| Crystal | Symmetry | System | Theory | Result |
|---|---|---|---|---|
| Sc10Ge3Te3 | P-62m | neutral Ge_Te, calculated in a cell of 32 atoms | DFT-HSE06 | DOS within ~0.4 eV of EF 0.584 states/eV per atom |
| (001) V10Mn surface | C2/m | slab thickness = 14.6 Å | MACE-MPA-0 (machine-learned potential) | E_surf 2.91 J/m² |